Computed values

Task: estimate the r2SCAN+D4 result for orthorhombic Al4AsSb3 (Pmm2).
Answer: calculated band gap 1.17 eV